First-principles data

Within GGA-PBEsol, YRhC2 [Amm2] is found to have a density of states within about 0.2 eV of the Fermi level of 0.208 states/eV per atom, a shear modulus (Hill average) of 78.95 GPa, a Young's modulus (Hill average) of 204.6 GPa, a Drude plasma energy (mean over directions) of 2.619 eV, a resistivity times mean free path, ρλ (mean over directions) of 30.88 10⁻¹⁶ Ω m² and a Poisson's ratio (Hill average) of 0.296.
Within DFT-LDA, Ga2AlB3N2P4 [Cm] (+1.5% biaxial strain in the (001) plane) (remark: doubtful: the gap is so narrow that the bands may be crossed or inverted) is found to have a theoretical smallest direct gap of 0.109 eV.
NaGaGeSeS3 [P1] was studied in GGA-PBEsol, where its hole mass (harmonic mean over directions) equals 0.835 m_e, its shear modulus (Hill average) equals 10.97 GPa, its Young's modulus (Hill average) equals 28.59 GPa, its highest zone-centre vibration of the computed cell equals 386.8 cm⁻¹, its energy of mixing from NaGaGeS4 and NaGaGeSe4 in the I-4 structure equals 0.022 meV/atom and its Poisson's ratio (Hill average) equals 0.302.
Within DFT-LDA, YAsO3 [R3m] is found to have a mean electron effective mass of 0.94 electron masses.